Al4Ga2N3P3 (#156), phosphorus-site tellurium (next to 4 Ga), 1/12 substitution / PBEsol (remark: doubtful) / substitution energy: 1.63 eV